Simulation summary

α-cristobalite SiO$_{2}$(101) with a single-silanol density of 4.9 nm⁻², reaction O-SiHCl2* + H → O-SiHCl* + HCl (ligand's removal by a hydrogen atom; following O-H* + SiHCl3 → O-SiHCl2* + HCl; the grafted Si is bonded to one O of the surface), in-plane supercell area of 1.63 nm²; r2SCAN+rVV10 (remark: not checked against measurements); activation barrier (from the adsorbed state): 0.64 eV; transition-state energy (relative to the separated reactants): 0.56 eV; reverse barrier (from the adsorbed products): 0.60 eV; overall barrier (largest rise from any state to a later one, desorption included): 0.64 eV